First-principles data

Compound  Space group  System  Method  Remark  Result
tetragonal Li$_4$SrSe$_2$Br$_2$  #123  Te-for-Se substitution (TeSe), substitution level 1/8  HSE06@PBE  -  calculated width of the largest electronic gap close to E$_F$ 3.567 eV; calculated E$_{gap}$ (HOMO-LUMO) 3.567 eV
trigonal Te  P3121  -  PBE+D3(BJ)  -  calculated E$_{gap}$ (HOMO-LUMO) 0.000 eV
trigonal SnTi$_3$O$_8$  #156  -  GGA-PBEsol  -  D$_{calc}$ 2.130 g/cm³; average nearest-neighbor distance 1.808 Å; unit-cell parameter a 5.992 Å; unit cell dimension c 9.785 Å; mean separation ⟨d⟩ between titanium and its 4 closest neighbors 1.806 Å
cubic Ba$_2$TiSnO$_6$  #225  -  SCAN  -  calculated width of the largest electronic gap close to E$_F$ 3.311 eV; calculated E$_{gap}$ (HOMO-LUMO) 3.311 eV
K4ZnAs2  R-3m  (11-20) surface, 5.7 Å film  GGA-PBEsol  -  EA 1.58 eV
(11-20)-oriented rhombohedral RuRh surface  #166  t$_{film}$ = 5.3 Å  GGA-PBE  -  vacuum work function 4.43 eV
trigonal TiSnSe  #156  -  r²SCAN  -  E$_{form}$ -0.57 eV per atom
tetragonal ordered Hf$_{0.5}$Ti$_{0.5}$N  #129  C-for-N substitution (CN) (next to 5 Hf and 1 Ti), dopant: C, 25%  r²SCAN  -  mean density of states in a window of roughly ±0.4 eV centred on E$_F$ 0.339 states/eV per atom
Sr$_2$CuO$_4$  -  (001) thin film, ca. 12 Å thick, in the ordered crystal's own setting, outermost Sr sites occupied by Ba  DFT-LDA  -  vacuum work function 3.50 eV
rhombohedral SnSb$_2$Se$_2$Te$_2$  #160  Li-for-Sn substitution (LiSn), substitution level 1/4  vdW-DF-C09  doubtful: it includes the strain energy of another functional's geometry  substitution energy E$_{sub}$ -0.67 eV
BaSi2  P6/mmm  As substituting for Si, 1 in 24  GGA-PBEsol  -  unit-cell parameter a 4.162 Å; unit cell dimension c 4.953 Å; average distance from the dopant site to its 3 nearest neighbors 2.538 Å; volume change per atom 1.795 %
monoclinic Fe$_5$Co$_2$MnPtNi  #6  -  MACE-MPA-0 (machine-learned potential)  -  atomic volume 12.2 Å³/atom